VMoB4 [Immm] by r²SCAN => imaginary part of the interband dielectric function at 0.5 eV 99, imaginary part of the interband dielectric function at 0.75 eV 58, imaginary part of the interband dielectric function at 1 eV 64, imaginary part of the interband dielectric function at 1.25 eV 46, imaginary part of the interband dielectric function at 1.5 eV 37, imaginary part of the interband dielectric function at 2 eV 17
BaAuIn5 [P4/mmm] by r²SCAN => imaginary part of the interband dielectric function at 3 eV 9.2, imaginary part of the interband dielectric function at 5 eV 3.7
HfZr6Al [P4/mmm] by r²SCAN => imaginary part of the interband dielectric function at 3 eV 15, imaginary part of the interband dielectric function at 5 eV 7.3
Ba2Pd6PtSb [C2/m] by r²SCAN => imaginary part of the interband dielectric function at 0.5 eV 51, imaginary part of the interband dielectric function at 0.75 eV 36, imaginary part of the interband dielectric function at 1 eV 24, imaginary part of the interband dielectric function at 1.25 eV 23, imaginary part of the interband dielectric function at 1.5 eV 21, imaginary part of the interband dielectric function at 2 eV 19
Y2Cu4InGe3 [P-4m2] by r²SCAN => imaginary part of the interband dielectric function at 3 eV 14, imaginary part of the interband dielectric function at 5 eV 7.9
Ti2RuIr [Fm-3m] by r²SCAN => imaginary part of the interband dielectric function at 3 eV 31, imaginary part of the interband dielectric function at 5 eV 16
Sr5Ag5Zn2 [C2/m] by r²SCAN => imaginary part of the interband dielectric function at 0.5 eV 80, imaginary part of the interband dielectric function at 0.75 eV 49, imaginary part of the interband dielectric function at 1 eV 31, imaginary part of the interband dielectric function at 1.25 eV 21, imaginary part of the interband dielectric function at 1.5 eV 15, imaginary part of the interband dielectric function at 2 eV 9.5
Fe15Co [Pm-3m] by r²SCAN => imaginary part of the interband dielectric function at 0.5 eV 14, imaginary part of the interband dielectric function at 0.75 eV 12, imaginary part of the interband dielectric function at 1 eV 15, imaginary part of the interband dielectric function at 1.25 eV 18, imaginary part of the interband dielectric function at 1.5 eV 20, imaginary part of the interband dielectric function at 2 eV 18
NbAgGa2 [P4/mmm] by r²SCAN => imaginary part of the interband dielectric function at 3 eV 15, imaginary part of the interband dielectric function at 5 eV 13
ScMn2SiC [Cmcm] by r²SCAN => imaginary part of the interband dielectric function at 3 eV 12, imaginary part of the interband dielectric function at 5 eV 9.2
La3Cu3Al [Cmcm] by r²SCAN => imaginary part of the interband dielectric function at 0.5 eV 95, imaginary part of the interband dielectric function at 0.75 eV 72, imaginary part of the interband dielectric function at 1 eV 50, imaginary part of the interband dielectric function at 1.25 eV 40, imaginary part of the interband dielectric function at 1.5 eV 29, imaginary part of the interband dielectric function at 2 eV 19
Pt3Sn4 [R-3m] by r²SCAN => imaginary part of the interband dielectric function at 0.5 eV 34, imaginary part of the interband dielectric function at 0.75 eV 36, imaginary part of the interband dielectric function at 1 eV 30, imaginary part of the interband dielectric function at 1.25 eV 24, imaginary part of the interband dielectric function at 1.5 eV 22, imaginary part of the interband dielectric function at 2 eV 17
Au8In2Ge [Immm] by r²SCAN => imaginary part of the interband dielectric function at 0.5 eV 136, imaginary part of the interband dielectric function at 0.75 eV 86, imaginary part of the interband dielectric function at 1 eV 58, imaginary part of the interband dielectric function at 1.25 eV 39, imaginary part of the interband dielectric function at 1.5 eV 25, imaginary part of the interband dielectric function at 2 eV 17
NdAuGe [P6_3mc] by r²SCAN => imaginary part of the interband dielectric function at 3 eV 10, imaginary part of the interband dielectric function at 5 eV 11
Ca2Ni2Sn [Immm] by r²SCAN => imaginary part of the interband dielectric function at 0.5 eV 38, imaginary part of the interband dielectric function at 0.75 eV 32, imaginary part of the interband dielectric function at 1 eV 30, imaginary part of the interband dielectric function at 1.25 eV 20, imaginary part of the interband dielectric function at 1.5 eV 17, imaginary part of the interband dielectric function at 2 eV 12
Zr3Ni2RuGa3 [P-62m] by r²SCAN => imaginary part of the interband dielectric function at 3 eV 22, imaginary part of the interband dielectric function at 5 eV 8.9
La8CO4N3 [R-3m] by r²SCAN => imaginary part of the interband dielectric function at 0.5 eV 1.1, imaginary part of the interband dielectric function at 0.75 eV 0.45, imaginary part of the interband dielectric function at 1 eV 0.32, imaginary part of the interband dielectric function at 1.25 eV 0.45, imaginary part of the interband dielectric function at 1.5 eV 1.7, imaginary part of the interband dielectric function at 2 eV 1.7
Li2MgPd2In2 [R-3m] by r²SCAN => imaginary part of the interband dielectric function at 3 eV 6.5, imaginary part of the interband dielectric function at 5 eV 4.4
Sr3Al4 [Cmcm] by r²SCAN => imaginary part of the interband dielectric function at 3 eV 8.1, imaginary part of the interband dielectric function at 5 eV 3.5
Sc2IrSi2 [C2/m] by r²SCAN => imaginary part of the interband dielectric function at 3 eV 14, imaginary part of the interband dielectric function at 5 eV 9.7
V2Os2Al [I4/mmm] by r²SCAN => imaginary part of the interband dielectric function at 0.5 eV 5.9, imaginary part of the interband dielectric function at 0.75 eV 12, imaginary part of the interband dielectric function at 1 eV 14, imaginary part of the interband dielectric function at 1.25 eV 13, imaginary part of the interband dielectric function at 1.5 eV 16, imaginary part of the interband dielectric function at 2 eV 27
GaBi [P4/nmm] by r2SCAN+rVV10 => imaginary part of the interband dielectric function at 3 eV 14, imaginary part of the interband dielectric function at 5 eV 5.6
LaRhPtIn [P-3m1] by r²SCAN => imaginary part of the interband dielectric function at 3 eV 10, imaginary part of the interband dielectric function at 5 eV 8.2
TiRhIrIn [F-43m] by r²SCAN => imaginary part of the interband dielectric function at 0.5 eV 46, imaginary part of the interband dielectric function at 0.75 eV 34, imaginary part of the interband dielectric function at 1 eV 19, imaginary part of the interband dielectric function at 1.25 eV 16, imaginary part of the interband dielectric function at 1.5 eV 19, imaginary part of the interband dielectric function at 2 eV 21